Computed values

formula	space group	case	method	substitution energy [eV]
Pd2AuBi	Fm-3m	Sb substituting for Bi, 1 in 8	HSE	-0.37